We ran r²SCAN+rVV10 on NaOs2Br8 (space group P-1, No. 2) and found that its VB1–VB2 splitting in the spin channel of the VBM is 0.12 eV.